Calculated properties

At the HSE06-D3//r2SCAN+rVV10 level, Sn(NMe2)4 adsorbed on fluorinated wurtzite ZnO(10-10), with 11.9 F per nm² (molecular adsorption, coverage 0.75 nm⁻²) (remark: not checked against measurements; the surface is metastable, as it has a lower form; a bond of the surface opens) shows a binding energy to the surface (negative if bound) of -2.41 eV.
According to ωB97X-D3(BJ), gaseous InCl3(py)⁺ (doublet, cation of: trichloro(pyridine)indium) has a ∠(Cl–In–N)_max of 111 °.